First-principles data

Compound; Symmetry; Case; Theory; Remark; E_vac − E_CBM [eV]
Ba4N2HBr; R-3m; (11-20) surface, 4.0 Å film; r²SCAN; -; 0.9
Cd3ZnSTe3; R3m; (11-20) surface, 6.6 Å film; HSE12; -; 3.4
KRhSe₂(112̄0) slab; R3m; 5.7 Å slab; r²SCAN; -; 3.5
TiSnS₃Se; Pm; two-dimensional crystal, 1-layer slab; rev-vdW-DF2; doubtful; 5.8